| formula | symmetry | system | method | remark | result |
|---|---|---|---|---|---|
| G-lanthanum pyrosilicate | P21/c, No. 14 | neutral O vacancy, 4e (0.33, 0.58, 0.57), O-rich environment | r²SCAN | - | formation energy without structural relaxation 6.41 eV; ΔM_net 0.0 μ_B |
| ScNi2P2 | I4/mmm, No. 139 | (103) slab, Ni-terminated, with P beneath | r²SCAN | - | surface energy σ 1.07 J/m^2 |
| Zr4CoP | P4/mcc | (100) surface, ending in half a plane of P over Zr | r²SCAN | - | surface energy σ 1.59 J/m^2 |
| ABW-type RbAlSiO4 | - | Rb vacancy, growth conditions giving the lowest defect formation energy | r²SCAN with HSE06 band edges | further charges may be stable | energy of defect formation with the Fermi level at the gap centre 0.37 eV |
| tristrontium tungstate | Cc, No. 9 | - | r²SCAN | - | minimum W–O interatomic distance 1.85 Å; minimum Sr–O interatomic distance 2.37 Å |
| lead hexafluorozirconate | Cmme, No. 67 | (110) slab, terminated by 2 F, with F beneath, from the bulk band edges | HSE06 | - | E_vac − E_VBM 9.32 eV |
| diamond (carbon) | - | interstitial H atom, growth conditions giving the lowest defect formation energy | r²SCAN with HSE06 band edges | - | energy of defect formation with the Fermi level at the gap centre 5.66 eV |
| In2F3 | C2/m, No. 12 | (100) slab, In-terminated, with F beneath, from the bulk band edges | r²SCAN | - | E_vac − E_VBM 4.83 eV |